{"compound": "Sn4NiLa2", "space_group": "Amm2", "system": "(110) face, t_film = 8.0 Å", "method": "PET-OMat-S (machine-learned potential)", "surface energy [J/m²]": 0.83}